Calculated properties

Compound; Space group; Functional; Density of states N(E) averaged over approximately E_F ± 0.2 eV [states/eV per atom]; Average v_F [10⁵ m/s]
Ti2CN; R-3m; DFT-PBEsol; 0.311; 6.322